According to HSE06+SOC, ScRhTe (space group F-43m) has an intrinsic Seebeck coefficient at 600 K with DOS scattering of 663 uV/K and an intrinsic Seebeck coefficient at 900 K with DOS scattering of 450 uV/K.